{"formula": "a-SiO₂ with an OH site density of 4.1 sites/nm²", "case": "reaction O-H* + MoF6 → O-MoF5* + HF at a full inhibitor layer of trimethoxy(propyl)silane (bound by Si(nPr)(OMe)3 + H* → SiC5H13O2* + CH4O; 2.8 per nm²), surface cell area 1.45 nm²", "xc": "optB88-vdW//r2SCAN+rVV10", "remark": "not checked against measurements; one patch of a glass that a learned potential made; the slab has a lower form", "ΔETS (vs. separated reactants) [eV]": 1.96, "activation energy from the adsorbed state [eV]": 2.34, "energy of the adsorbed products relative to the separated reactants [eV]": 1.74, "reaction energy between isolated reactants and isolated products [eV]": 1.25}
{"formula": "SiH₄ adsorbed on hydroxylated monoclinic ZrO₂(1̄11), with 2.3 terminal OH, 2.3 bridging OH and 2.3 H₂O per nm²", "case": "molecularly adsorbed at 0.75 per nm²", "xc": "RPBE-D3//r2SCAN+rVV10", "remark": "not checked against measurements", "E_ads (negative for stable adsorption) [eV]": -0.33}
{"formula": "an isolated pair of neutral Mn and I atoms", "case": "lowest electronic state found, relative to the separate atoms", "xc": "scalar-relativistic PBE0", "remark": "not checked against measurements", "interaction potential at an internuclear distance of 0.3 Å [eV]": 8310.8, "interaction potential at an internuclear distance of 0.35 Å [eV]": 5620.1, "interaction potential at an internuclear distance of 0.4 Å [eV]": 3946.8, "interaction potential at an internuclear distance of 0.45 Å [eV]": 2851.1, "interaction potential at an internuclear distance of 0.5 Å [eV]": 2062.7, "interaction potential at an internuclear distance of 0.6 Å [eV]": 1110.6}
{"formula": "TaCl4 adsorbed on N-terminated ε-TaN(10-11)", "xc": "rev-vdW-DF2", "change in zero-point energy upon adsorption [eV]": 0.03, "net QTAIM charge on the adsorbate [e]": -0.57, "ΔΦ_ads at an area of 1.12 nm² per adsorbate [eV]": 0.72, "highest harmonic vibrational frequency of the adsorbate [1/cm]": 332}